PBEsol + Landauer transport run on Mg at the Σ11 (113)[1-10] STGB in fcc Rh, substituting for Rh, 1.19 solute atoms per nm² (remark: the same calculation in r2SCAN missed its lab check on pure metals' clean boundaries; may not be converged) finished: specific resistance added to the clean boundary's = 0.067 fΩ m², specific resistance = 0.268 fΩ m², mean electron reflection probability = 38.7 %, Landauer conductance per area = 1.441 ×10¹⁵ S/m²
r2SCAN+rVV10 run on bridged organosilica glass (SiCOH) with 25% CH2 and 75% O bridges (simulated as Si32C16O48H32), reaction Si-O + H2S → Si-SH + H-O of one molecule with one Si-O bond, at one 1.64 Å bond picked for a low transition state, with the attacked Si bonded to 3 O and 1 C, and the leaving O to 2 Si at an angle of 135° to the bond, with the molecule beside it, before it reacts (remark: the glass is a bond-switching model) finished: distance from the attacked Si to the leaving O = 1.64 Å, distance from the attacked Si to the molecule's S = 4.16 Å, distance from the molecule's S to the transferred H = 1.34 Å, distance from the leaving O to the transferred H = 2.40 Å
r2SCAN+rVV10 run on rock salt lead monoselenide in Fm-3m, No. 225, Ru substituting for Pb (remark: the spin is unsure) finished: local moment on the Ru atom (charge +1, in its PAW sphere) = 0.74 μB
r2SCAN with semicore states run on In-Ga-Zn oxide (amorphous, 2:1:3 metal atomic ratio), O atom (bonded to 2 In, 1 Ga and 1 Zn at 1.87 to 2.25 Å), defect-free, quenched sample 5 (remark: such values missed their lab check; a learned potential made the glass) finished: quadrupole coupling C_Q of ¹⁷O = 3.15 MHz
HSE06 on r2SCAN geometries run on amorphous gallium zinc oxide with an atomic Ga:Zn ratio of 1:1, O atom (bonded to 2 Ga and 1 Zn; 2.68 Å from the defect) at interstitial H (charge -1; as H on metal; nearest metals Ga at 1.6 Å, Ga at 2.5 Å, Zn at 2.7 Å, Ga at 2.8 Å and Zn at 3.0 Å) (remark: such values missed their lab check; a learned potential made the glass; usually not the lowest form at this charge; includes a lasting rearrangement of the glass; the sign means little, as η is near 1) finished: quadrupole coupling C_Q of ¹⁷O = -5.73 MHz
hybrid DFT (HSE06) run on hexagonal boron nitride, vacancy–Si complex (V_N–Si_B), at the measured lattice, charge +1, spin 1/2, about C2 symmetry, nucleus: B with 2 N at 1.41 to 1.42 Å, with the most spin, mean of 2 alike (remark: in a test radical the isotropic part was over 25% off the all-electron value) finished: isotropic ¹¹B hyperfine coupling a = 182 MHz, axial ¹¹B hyperfine coupling b (A∥ = a + 2b) = 18.8 MHz
LAK on r2SCAN geometries run on amorphous gallium zinc oxide with an atomic Ga:Zn ratio of 1:2, 48 Zn atoms, defect-free, quenched sample 5 (remark: such values missed their lab check; a learned potential made the glass) finished: mean size of the quadrupole coupling C_Q of ⁶⁷Zn (over all) = 26.2 MHz, mean size of the quadrupole coupling C_Q of ⁶⁷Zn (over the 3 bonded to 3 O) = 54.8 MHz, mean size of the quadrupole coupling C_Q of ⁶⁷Zn (over the 43 bonded to 4 O) = 24.3 MHz
RPBE on rescaled rev-vdW-DF2 geometries run on substitutional In at the Si site 1.9 Å below the Co/Si-terminated CoSi2(110) surface (remark: the same calculation in rev-vdW-DF2 missed its lab check on pure metals) finished: substitution energy (In taken from gaseous InH3 minus 3/2 H2, Si returned to solid Si) = 0.27 eV, segregation energy (from the like site 3.8 Å deep, negative if this site is favored) = 0.02 eV
G₀W₀@r2SCAN + r2SCAN relaxation energies run on cubic BAs in F-43m, interstitial Pt (remark: a lower state may be missing; spin-orbit coupling matters here, and is left out; less sure for a partly filled d or f shell; not converged with the cell's size; not checked against measurements) finished: transition level above valence band (+1/0) = 0.33 eV
r2SCAN+rVV10 run on ZrCl4/Ge(111)-(2×2) adatom/rest-atom reconstruction (bare), coverage 0.60 per nm², intact finished: net Bader charge on the adsorbate = -0.21 e, vacuum level shift on adsorption = 0.73 eV
ωB97M-V//ωB97X-D3(BJ) run on the gas-phase dissociative electron attachment e⁻ + LaH(NEtMe)2 → LaH(NEtMe)⁻ + NEtMe (remark: not checked against measurements) finished: thermochemical threshold energy at 0 K = 2.95 eV
harmonic transition-state theory on r2SCAN+rVV10//rev-vdW-DF2 run on elementary step Ni(CH2CHCH2)2* → Ni(CH2CHCH2)* + CH2CHCH2* over the Al/Ni termination of NiAl(110) after deposition of 12.8 Al atoms per nm², 0.94 nm² cell (remark: the same calculation in rev-vdW-DF2 missed its lab check on clean surfaces' barriers; the surface itself rearranges; may be too fast, as any rise to the separated fragments isn't counted) finished: log10 of the reaction probability per collision from the gas (300 °C) = 0.0